First-principles data

C30H10Eu4O26 (P-1) was studied in r²SCAN+rVV10, where its me* at 3° from a equals 11 m_e.